First-principles data

At the PBEsol level, the (0 1 0) face of ordered Hf0.5Ti0.5Si in No. 11 (3.7-Å-thick slab) shows a mean density of states in a window of roughly ±0.2 eV centred on E_F of 0.769 states/eV per atom.